First-principles data

| compound | system | method | remark | increase in Gibbs energy at 25 °C across the pair of points setting the barrier in ωB97M-V [kJ/mol] |
|---|---|---|---|---|
| cleavage of the Si–N bond of the silicon nitride cluster model Si(NH2)3-NHSiH3 by NH3 in aqueous solution | 3 further explicit waters, etchant at 1 mol/L, associative path | B3LYP-D4/C-PCM | this method missed its lab check; ωB97M-V's Si-N barriers are far below those from measured etch rates | 113.5 |
| the aqueous cleavage of the Si-O bond of SiF3-OSi(OH)F2 (a cluster model of SiO2) by acid hydrolysis with H3O⁺ | 3 further explicit waters, etchant at 1 mol/L, associative path | B3LYP-D4/C-PCM | this method missed its lab check; probably too high, as the hydronium must stay beside the bond | 66.4 |
| HF attack on cluster-modeled low-k organosilicate (Si(OSiH3)(CH3)2-OSiH3) in water with Si-O bond rupture | 3 further explicit waters, etchant at 1 mol/L, associative path | B3LYP-D4/C-PCM | this method missed its lab check | 100.9 |
| cleavage of the Hf-N bond by aqueous F⁻ in the Hf(OH)3-NH2 cluster model of an oxidized Hf nitride surface | 3 further explicit waters, etchant at 1 mol/L, a path on which the metal first binds the new group | B3LYP-D4/C-PCM | this method missed its lab check; the metal has fewer neighbors than in many solids, so may react far more easily than its film; the metal may hold too few waters; ωB97M-V's barriers on metals are below measured ones | 42.2 |
| reaction of Si(NH2)3-NHSiF3 (SiN cluster model) with liquid water to break the Si-N bond | 3 further explicit waters, in pure water, associative path | B3LYP-D4/C-PCM | this method missed its lab check; probably overstates the barrier, as another protonated group would leave first; ωB97M-V's Si-N barriers are far below those from measured etch rates | 86.6 |
| aqueous cleavage of the Hf-N bond of Hf(NH2)3-NHHf(NH2)3 (a cluster model of a nitrogen-rich nitride of Hf) by water | 3 further explicit waters, in pure water, hydrolysis | B3LYP-D4/C-PCM | this method missed its lab check; the metal has fewer neighbors than in many solids, so may react far more easily than its film; the metal may hold too few waters; ωB97M-V's barriers on metals are below measured ones; forms with a further bridge, which can be much lower, were left out | 39.2 |
| reaction of Si(NH2)2(OH)-NHSiH3 (SiN cluster model) with liquid water to break the Si-N bond | 3 further explicit waters, in pure water, associative path | B3LYP-D4/C-PCM | this method missed its lab check; ωB97M-V's Si-N barriers are far below those from measured etch rates | 63.2 |
| aqueous-phase indium–phosphorus bond oxidation of In(OH)2(H2O)-PH2 (a model cluster for InP) with H2O2 as the oxidizing agent and H3O⁺ present | 3 further explicit waters, etchant at 1 mol/L, its parts already together, multistep oxidation | B3LYP-D4/C-PCM | this method missed its lab check; the metal has fewer neighbors than in many solids, so may react far more easily than its film; the metal may hold too few waters; ωB97M-V's barriers on metals are below measured ones | 93.7 |